Calculated properties

monoclinic Ta2W4Mo in Cm, (010)-oriented surface, 4.5 Å thick layer
functional: vdW-DF-C09
theoretical band gap: 0.00 eV

Sr2RhCuO6, (100)-oriented film, ~10 Å thick, outermost O replaced by S
functional: HSE
remark: doubtful
theoretical band gap: 0.90 eV

HgZnSSe in Cm
functional: vdW-DF-C09
theoretical band gap: 0.26 eV

ZrV4Ru5 in P4/mmm, (110) surface, 8.4 Å film
functional: GAM
theoretical band gap: 0.00 eV